Calculated properties

formula; space group; system; theory; electron affinity [eV]
Cs2Li3Br5; C2/m; (010) surface, 8.7 Å film; HISS+SOC; 1.45
Bi2Hf2PdRu; I-42d, No. 122; (010) facet, thickness t = 4.5 Å; HISS+SOC; 3.60
MgCd2Zn2Se5; R3m; (11-20) surface, 6.2 Å film; optPBE-vdW; 4.17
MoPtS6Sn; P312, No. 149; two-dimensional crystal, 2-layer; HSE06; 5.43